* CdZn$_2$SSe$_2$ (Cm, no. 8), uniaxial strain ε = +2% along [100]: DFT (r2SCAN) volume 23.6 Å³/atom